First-principles data

When zinc-blende GaN (space group F-43m) is calculated with r2SCAN meta-GGA, the net magnetic moment is 0.00 μB per atom.

We ran r2SCAN meta-GGA on Sn₃Co₂Mn (space group Cmmm) and found that its density is 8.19 g/cm³, its energy above competing phases is 83 meV/atom, its cohesive energy is 3.75 eV/atom and its states at Fermi level is 0.32 per eV per atom.

We ran r2SCAN meta-GGA on Cd₂MgSe₃ (space group Imm2) and found that its formation energy is -1.00 eV per atom.

We ran r2SCAN meta-GGA on CaPd5Ga2 (space group I4/mmm) (no spin) and found that its formation energy is -0.66 eV per atom.